| Formula | Symmetry | Case | experiment | Theory | Remark | Result |
|---|---|---|---|---|---|---|
| SiGe | P6₃mc | neutral v(Si) defect (site 1 of 2), 32-atom simulation cell | - | PBEsol | doubtful | net spin magnetization integrated over the cell 0.330 μ_B; max. atomic spin moment m_s 0.022 μ_B |
| CaAg | Cmcm | (100) facet, 6.2-Å-thick slab | - | PBE+D3(BJ) | - | electronic DOS in a window of about ±0.2 eV centered on the Fermi energy 0.620 states/eV per atom |
| ZnSiN2 | P3m1 | (11-20) surface, 9.1 Å film | - | PBEsol | - | ionisation energy 5.18 eV |
| rock-salt NaCl | Fm3̄m | (001) facet, 8.4-Å-thick slab | surface energy = 0.3 J/m² ((001) face, extrapolated to 0 K, cleavage or contact angle) | PBEsol | - | surface energy σ 0.17 J/m^2 |
| Ra (radium) | - | film with its surfaces parallel to the (110) planes, approximately 11 Å thick | - | rev-vdW-DF2 | - | electronic DOS in a window of about ±0.2 eV centered on the Fermi energy 1.014 states/eV per atom |
| NbWB₄ | P6̄m2 | neutral v(Nb) defect, 48-atom cell, chemical potentials of the pure elements | - | PBE | - | defect formation energy 4.58 eV |
| K₂AgAuO₄ | P1̄ | - | - | PBE | - | elastic Debye temperature θ_D 282.4 K |
| NaYZnN₂ | I4mm | Sb(Zn) defect, 1 out of 5 | - | PBE | - | cell parameter a 3.559 Å; unit cell dimension c 12.50 Å; average of the 2 shortest interatomic distances from the doping site 2.043 Å; lattice volume change on a per-atom basis 2.282 % |
| Bi₂VSbO₈ | P1̄ | - | - | PBE | - | theoretical density 7.513 g/cc; mean nearest-neighbour distance 1.971 Å; cell parameter a 4.892 Å; unit-cell parameter b 5.575 Å; unit cell dimension c 6.396 Å; average distance from Sb to its 6 nearest neighbors 2.010 Å |
| Hf₂TaC₃ | P3̄m1 | (101̄0) facet, 11.1-Å-thick slab | - | SevenNet-l3i5 (machine-learned potential) | - | surface energy σ 3.40 J/m^2 |
| ScNbInC | P63mc | neutral Nb-on-In antisite, 32-atom cell, from the pure elements | - | MACE-MPA-0 (machine-learned potential) | - | defect formation energy 1.25 eV |
| olivine-type Mg₂SnS₄ | - | Au(Mg) defect (site 1 of 2), 1 out of 8 | undoped Mg2SnS4 (orthorhombic, Pnma): band gap = 2.05 eV (approximate) | HSE06@PBE | doubtful | theoretical largest energy gap near the Fermi level 0.809 eV |